formula; case; functional; remark; result
atomic B adsorbed on Mo(321) precovered with 23.4 B per nm²; 1.11 nm² cell; rev-vdW-DF2; the layer has a lower arrangement that the search missed; "q_ads (Bader) -0.23 e; work function change upon adsorption, ΔΦ -0.02 eV; harmonic ν_max of the adsorbate 783 cm-1"
OH-containing amorphous SiO₂ (OH/Si molar ratio 1/6, cell composition Si₃₆O₇₅H₆); reaction Si-OH + H2O → Si-OH + H2O of one molecule with one Si-OH bond, at one typical 1.62 Å bond of the attacked SiO4 unit, leaving O attached to 1 H and 1 Si, its other bond at 118° to this one; r²SCAN on r²SCAN+rVV10 geometries; "the same calculation in r2SCAN+rVV10 missed its lab check on reaction energies; the glass is a bond-switching model; an exchange, so it measures only a rearrangement of the glass"; energy of reaction (referenced to the free gas and pristine glass, with the byproduct desorbed to the gas phase, negative when favorable) 0.00 eV